formula & symmetry & theory & volume in a learned potential, at its own relaxed structure [Å³ per atom] & formation energy in a learned potential, at its own relaxed structures [eV per atom] & energy above rivals in a learned potential, at its own relaxed structures [meV per atom] \\
\hline
InLi$_{3}$Sn$_{2}$ & Cmcm, orthorhombic & the learned potential PET-MAD, at its own relaxed structure and not DFT's & 24.27 & -0.255 & 119 \\